DFT results

Ru(PF3)3 on Al/Ru-terminated RuAl(110) | RPBE//rev-vdW-DF2 (remark: the same calculation in rev-vdW-DF2 missed its lab check) | formation energy referenced to solid Ru and gas-phase HF, PH3 and H2: -4.70 eV
substitutional nitrogen (N_O) near the interface in an amorphous Al2O3-on-InGa3Zn2O8 stack, both layers amorphous, 1.1 Å into the amorphous InGa3Zn2O8 from interface 1, at a site bonded to 2 Ga + 1 In, Fermi level at the VBM of amorphous InGa3Zn2O8, against N2 molecules and O2 molecules | HISS (remark: one site in one model; includes a wider rearrangement of the stack; not converged with the cell's size; not checked against measurements) | formation energy, charge state +3: -4.14 eV | formation energy, charge state +2: -1.57 eV | formation energy, charge state +1: 1.53 eV
SiH3SiHSiH3 adsorbate on the CoSi(100) slab with mixed Co–Si termination and a pre-existing adlayer of 3.4 CH2CHCH2 units per nm², slab cell with a surface area of 1.17 nm² | rev-vdW-DF2 (remark: this method missed its lab check on clean surfaces; the layer rearranges into a higher form than its reference, and a lower one may exist) | formation energy referenced to gas-phase SiH4 and H2: -1.15 eV | ΔΔE_ads vs. clean surface (positive = weaker binding): 2.35 eV
AlH(CH3) adsorbate on the IrAl(110) slab with mixed Al–Ir termination and a pre-existing adlayer of 2.9 PF3 units per nm², slab cell with a surface area of 1.02 nm² | rev-vdW-DF2 (remark: this method missed its lab check on clean surfaces; a bond is so stretched that an adsorbate may be little more than its pieces) | reaction energy for formation from Al(s) and CH4(g): -1.66 eV | ΔΔE_ads vs. clean surface (positive = weaker binding): 0.17 eV
substitutional S on the O site near the interface of amorphous HfO2 on monolayer MoS2, 0.9 Å into the amorphous HfO2 from interface 2, at a site bonded to 3 Hf, Fermi level at the VBM of monolayer MoS2, against orthorhombic S8 and O2 molecules | HSE06+D3(BJ) (remark: one site in one model; a nearby site is lower; a lower state of another sort isn't counted; includes a wider rearrangement of the stack; not checked against measurements) | formation energy, charge state +2: -0.78 eV
CH2CH2I on the (0001) surface of ruthenium precovered with 4.9 C2H5 species per nm², slab cell with a surface area of 1.02 nm² | optB88-vdW//rev-vdW-DF2 (remark: the same calculation in rev-vdW-DF2 missed its lab check on clean surfaces; an adsorbed state may be short-lived; the layer has a lower arrangement that the search missed; the search may have missed a lower arrangement of the layer) | formation energy taking CH4(g), HI(g) and H2(g) as reference states: 1.30 eV
O-precovered Rh(211) (16.9 O per nm²) with adsorbed CCHCHC, slab cell with a surface area of 1.07 nm² | r²SCAN+rVV10//rev-vdW-DF2 (remark: the same calculation in rev-vdW-DF2 missed its lab check on clean surfaces; the surface itself rearranges; the layer rearranges into a higher form than its reference, and a lower one may exist; an adsorbed state may be short-lived; the layer has a lower arrangement that the search missed; may include a further rebuilding of the surface; the layer is metastable; the slab's lower magnetic state isn't used) | formation energy referenced to gas-phase CH4 and H2: 5.96 eV | ΔΔE_ads vs. clean surface (positive = weaker binding): 1.96 eV
interstitial oxygen near the interface between amorphous HfO2 and the underlying amorphous Al2O3, 1.7 Å past interface 1 into the amorphous Al2O3, for q = +2 bound to 2 Al + 1 Hf, for q = -2 bound to 3 Al, E_F at the a-HfO2 valence-band edge, reference O2 molecules | HSE06 hybrid DFT (remark: one site in one model; the defect moves or rebonds away from this site; its depth differs with its charge; not checked against measurements) | formation energy, charge state +1: -0.24 eV
CH3O adsorbed on Mo(110) precovered with 1.1 PhMe per nm², 1.75 nm² cell | optB88-vdW//rev-vdW-DF2 (remark: the same calculation in rev-vdW-DF2 missed its lab check on clean surfaces) | formation energy taking CH4(g), H2O(g) and H2(g) as reference states: -0.57 eV
Ni(CH2CHCH2)* on Al-terminated Ni2Al3(10-11) | optB88-vdW//rev-vdW-DF2 (remark: the same calculation in rev-vdW-DF2 missed its lab check) | formation energy referenced to solid Ni and gas-phase CH4 and H2: 1.41 eV
interstitial H near the interface of GeO2 on Ge(110), 0.9 Å into the amorphous GeO2 from interface 2, bonded to 1 O at charge +1, bonded to 1 O at charge -1, Fermi level at the VBM of Ge, against H2 molecules | HISS (remark: one site in one model; the H stays a proton, with its electrons on the stack's own atoms; not checked against measurements) | formation energy, charge state 0: 0.62 eV
an O vacancy near the interface of HfO2/SiO2 on Si(001) (model 2), 1.0 Å into the amorphous SiO2 from interface 3, the second interface of SiO2 with HfO2, at a site bonded to 2 Si, Fermi level at the VBM of Si, against O2 molecules | r2SCAN meta-GGA (remark: one site in one model; not converged with the cell's size; not checked against measurements) | formation energy, charge state +2: 6.75 eV